Calculated properties

r²SCAN predicts that MgHg₂Zn₂Te₅ in R3m (21% unlike-species pairs, R3m ordering) has a relative energy vs. the R3m ordering with 43% heteroatomic pairs of 0.170 meV/atom.

PET-OMAD-S (machine-learned potential) predicts that Al₂Ga₂BP₅ in R3m (29% unlike-species pairs, R3m ordering) has a relative energy vs. the R3m ordering with 43% heteroatomic pairs of 1.476 meV/atom.

PET-OMat-S (machine-learned potential) gives Hg₃Zn₄Te₇ in R3m (14% unlike-species pairs, R3m ordering) a relative energy vs. the R3m ordering with 43% heteroatomic pairs of -0.205 meV/atom.